Computed values

crystal	symmetry	system	functional	mean separation ⟨d⟩ between magnesium and its 4 closest neighbors [Å]
Cd1 Mg1 S3 Te1 Zn2	Pmm2, #25	superlattice period 1 + 1	DFT (PBE)	2.472